DFT results

According to r2SCAN+SOC, BaPdTe in P6_3/mmc, no. 194 has a magnitude of the valence-band spin splitting of 0.00 meV, a spin-splitting parameter α of the valence band of 0.00 eV Å, a SOC-induced conduction-band spin splitting of 0.00 meV and a spin-splitting coefficient α_CB of 0.00 eV Å. At the r2SCAN+SOC level, Ca2(OH)2BrCl in P3m1, no. 156 shows a magnitude of the valence-band spin splitting of 0.00 meV and a SOC-induced conduction-band spin splitting of 0.00 meV. According to r2SCAN+SOC, Y4Al4O11 in Pm, no. 6 has a magnitude of the valence-band spin splitting of 0.00 meV, a SOC-induced conduction-band spin splitting of 14 meV and a spin-splitting coefficient α_CB of 0.10 eV Å. According to r2SCAN+SOC, RbScSnI6 in P312 has a magnitude of the valence-band spin splitting of 150 meV and a SOC-induced conduction-band spin splitting of 16 meV. According to r2SCAN+SOC, CsRbNaSb in P-3m1, no. 164 has a magnitude of the valence-band spin splitting of 0.00 meV, a spin-splitting parameter α of the valence band of 0.00 eV Å, a SOC-induced conduction-band spin splitting of 0.00 meV and a spin-splitting coefficient α_CB of 0.00 eV Å. According to r2SCAN+SOC, Ra3PbSe4 in Cmmm, no. 65 has a magnitude of the valence-band spin splitting of 0.00 meV, a spin-splitting parameter α of the valence band of 0.00 eV Å, a SOC-induced conduction-band spin splitting of 0.00 meV and a spin-splitting coefficient α_CB of 0.00 eV Å. At the r2SCAN+SOC level, In4Br7 in R-3m, no. 166 shows a magnitude of the valence-band spin splitting of 0.00 meV, a spin-splitting parameter α of the valence band of 0.00 eV Å, a SOC-induced conduction-band spin splitting of 0.00 meV and a spin-splitting coefficient α_CB of 0.00 eV Å. According to r2SCAN+SOC, SrTi2F10 in C2/c, no. 15 has a magnitude of the valence-band spin splitting of 0.00 meV, a spin-splitting parameter α of the valence band of 0.00 eV Å, a SOC-induced conduction-band spin splitting of 0.00 meV and a spin-splitting coefficient α_CB of 0.00 eV Å. According to r2SCAN+SOC, Sr3Ga3Ge2NbO14 in P321, no. 150 has a magnitude of the valence-band spin splitting of 12 meV and a SOC-induced conduction-band spin splitting of 0.00 meV. At the r2SCAN+SOC level, CdSnSbP in Cc, no. 9 shows a magnitude of the valence-band spin splitting of 32 meV, a spin-splitting parameter α of the valence band of 2.1 eV Å, a SOC-induced conduction-band spin splitting of 32 meV and a spin-splitting coefficient α_CB of 2.3 eV Å. At the r2SCAN+SOC level, InOBr in Pmmn, no. 59 shows a magnitude of the valence-band spin splitting of 0.00 meV, a spin-splitting parameter α of the valence band of 0.00 eV Å, a SOC-induced conduction-band spin splitting of 0.00 meV and a spin-splitting coefficient α_CB of 0.00 eV Å. According to r2SCAN+SOC, C14H12O3 in P-1, no. 2 has a magnitude of the valence-band spin splitting of 0.00 meV, a spin-splitting parameter α of the valence band of 0.00 eV Å, a SOC-induced conduction-band spin splitting of 0.00 meV and a spin-splitting coefficient α_CB of 0.00 eV Å.